At the AM05 level, Y3SnSb4 [Pm-3m, No. 221] shows a mean atomic volume of 29.2 Å³/atom.

At the HSE06 hybrid DFT level, Ti4MoPd3 [P4/mmm, No. 123] shows a mean atomic volume of 15.6 Å³/atom.

At the r2SCAN meta-GGA level, In2Al4As3PSb2 [C2, No. 5] shows a mean atomic volume of 26.2 Å³/atom.

According to rVV10, VInSbF6 [P3, No. 143] (+1% biaxial strain in the (0001) plane) has a mean atomic volume of 16.5 Å³/atom.